Task: estimate the harmonic transition-state theory on r²SCAN+rVV10//rev-vdW-DF2 result for N(CH3)2 ligand loss, Al(N(CH3)2)(C2H5)2* → Al(C2H5)2* + N(CH3)2*, on the Al/Sc-terminated (111) face of Al3Sc (remark: the same calculation in rev-vdW-DF2 missed its lab check on barriers).
Answer: log10 of the forward rate constant in s⁻¹ at 200 °C 7.0, log10 of the forward rate constant in s⁻¹ at 300 °C 8.1, log10 of the forward rate constant in s⁻¹ at 400 °C 8.9, log10 of the reverse rate constant in s⁻¹ at 300 °C, per site at unit coverages 8.4 and log10 of the reactive sticking probability at 300 °C 0.0

Task: estimate the harmonic transition-state theory on r²SCAN+rVV10//rev-vdW-DF2 result for the reaction Ru(cod)(CO)* → Ru(CO)* + cod* on Ru(0001) (cod: 1,5-cyclooctadiene) (remark: the same calculation in rev-vdW-DF2 missed its lab check on barriers; the barrier may be too low, as DFT didn't follow the whole path; DFT didn't follow the whole path).
Answer: log10 of the forward rate constant in s⁻¹ at 200 °C 2.7, log10 of the forward rate constant in s⁻¹ at 300 °C 4.5, log10 of the forward rate constant in s⁻¹ at 400 °C 5.7 and log10 of the reverse rate constant in s⁻¹ at 300 °C, per site at unit coverages 3.9

Task: estimate the harmonic transition-state theory on r²SCAN+rVV10//rev-vdW-DF2 result for the elementary step CH2OH* + * → HCHO* + H* on Ir(111) (remark: the same calculation in rev-vdW-DF2 missed its lab check on barriers).
Answer: log10 of the forward rate constant in s⁻¹ at 200 °C 6.3, log10 of the forward rate constant in s⁻¹ at 300 °C 7.4, log10 of the forward rate constant in s⁻¹ at 400 °C 8.2 and log10 of the reverse rate constant in s⁻¹ at 300 °C, per site at unit coverages 6.3

Task: estimate the harmonic transition-state theory on rev-vdW-DF2 result for the reaction Mo((CH3)3CN)2(HN(CH3)2)(NH)* → Mo((CH3)3CN)2(NH)* + HN(CH3)2* on Mo/N-terminated β-Mo2N(001) (remark: this method missed its lab check on barriers).
Answer: log10 of the forward rate constant in s⁻¹ at 200 °C 10.1, log10 of the forward rate constant in s⁻¹ at 300 °C 10.6, log10 of the forward rate constant in s⁻¹ at 400 °C 11.0 and log10 of the reverse rate constant in s⁻¹ at 300 °C, per site at unit coverages 2.3

Q: What does harmonic transition-state theory on RPBE//rev-vdW-DF2 give for the reaction CH3C(O)CH2O* → CH3C(CH2)O* + O* on Cu(111)?
A: The log10 of the forward rate constant in s⁻¹ at 200 °C is -0.1, the log10 of the forward rate constant in s⁻¹ at 300 °C is 2.1, the log10 of the forward rate constant in s⁻¹ at 400 °C is 3.6 and the log10 of the reverse rate constant in s⁻¹ at 300 °C, per site at unit coverages is 7.3.

Task: estimate the harmonic transition-state theory on optB88-vdW//rev-vdW-DF2 result for the reaction Al(CH3)2ClI* → Al(CH3)ClI* + CH3* on Al-terminated Al3Ta(110) (remark: the same calculation in rev-vdW-DF2 missed its lab check on barriers; the barrier may be too low, as DFT didn't follow the whole path).
Answer: log10 of the forward rate constant in s⁻¹ at 200 °C 1.1, log10 of the forward rate constant in s⁻¹ at 300 °C 2.9, log10 of the forward rate constant in s⁻¹ at 400 °C 4.2 and log10 of the reverse rate constant in s⁻¹ at 300 °C, per site at unit coverages -0.1

Q: What does harmonic transition-state theory on r²SCAN+rVV10//rev-vdW-DF2 give for bromine-assisted abstraction SiH4* + Br* → SiH3* + HBr* on Mo(110) precovered with 6.2 Br per nm² (1.12 nm² cell) (remark: the same calculation in rev-vdW-DF2 missed its lab check on clean surfaces' barriers; an adsorbed state may be short-lived; it may split as it lands; the barrier may be too high, as the path starts above the reactants' lowest state; only an estimate, as no saddle converged; further bonds break past the saddle)?
A: The log10 of the forward rate constant in site⁻¹ s⁻¹ at 200 °C and unit coverages is -9.2, the log10 of the forward rate constant in site⁻¹ s⁻¹ at 300 °C and unit coverages is -4.9 and the log10 of the forward rate constant in site⁻¹ s⁻¹ at 400 °C and unit coverages is -1.9.

Task: estimate the harmonic transition-state theory on RPBE//rev-vdW-DF2 result for Al(N(CH3)2)2F* → Al(N(CH3)2)2* + F* on the Al-terminated γ-TiAl(110) surface.
Answer: log10 of the forward rate constant in s⁻¹ at 200 °C 7.2, log10 of the forward rate constant in s⁻¹ at 300 °C 8.2, log10 of the forward rate constant in s⁻¹ at 400 °C 9.0, log10 of the reverse rate constant in s⁻¹ at 300 °C, per site at unit coverages 11.2 and log10 of the reactive sticking probability at 300 °C 0.0

Q: What does harmonic transition-state theory on optB88-vdW//rev-vdW-DF2 give for bond scission in Ta(CH3O)2N* to give Ta(CH3O)N* and CH3O* on the N-terminated ε-TaN(10-11) slab (remark: the same calculation in rev-vdW-DF2 missed its lab check on barriers; an earlier saddle may be higher)?
A: The log10 of the forward rate constant in s⁻¹ at 200 °C is 3.4, the log10 of the forward rate constant in s⁻¹ at 300 °C is 5.2, the log10 of the forward rate constant in s⁻¹ at 400 °C is 6.4 and the log10 of the reverse rate constant in s⁻¹ at 300 °C, per site at unit coverages is 6.3.

Q: What does harmonic transition-state theory on r²SCAN+rVV10//rev-vdW-DF2 give for the elementary step CHCHCHCCCHO* + * → CCHCHCCCHO* + H* on Rh(211) (remark: the same calculation in rev-vdW-DF2 missed its lab check on barriers; the slab's lower magnetic state isn't used)?
A: The log10 of the forward rate constant in s⁻¹ at 200 °C is 10.7, the log10 of the forward rate constant in s⁻¹ at 300 °C is 11.1, the log10 of the forward rate constant in s⁻¹ at 400 °C is 11.4 and the log10 of the reverse rate constant in s⁻¹ at 300 °C, per site at unit coverages is 5.9.

Task: estimate the harmonic transition-state theory on rev-vdW-DF2 result for AlH(CH3)2* → Al(CH3)2* + H* on the Al-terminated θ-CuAl2(001) surface (remark: this method missed its lab check on barriers).
Answer: log10 of the forward rate constant in s⁻¹ at 200 °C 8.0, log10 of the forward rate constant in s⁻¹ at 300 °C 8.8, log10 of the forward rate constant in s⁻¹ at 400 °C 9.4, log10 of the reverse rate constant in s⁻¹ at 300 °C, per site at unit coverages 13.1 and log10 of the reactive sticking probability at 300 °C 0.0

Task: estimate the harmonic transition-state theory on rev-vdW-DF2 result for the reaction Al(acac)(CH3)* → Al(acac)* + CH3* on Co(0001) (acac: acetylacetonate) (remark: this method missed its lab check on barriers).
Answer: log10 of the forward rate constant in s⁻¹ at 200 °C 2.3, log10 of the forward rate constant in s⁻¹ at 300 °C 4.1, log10 of the forward rate constant in s⁻¹ at 400 °C 5.3 and log10 of the reverse rate constant in s⁻¹ at 300 °C, per site at unit coverages 3.3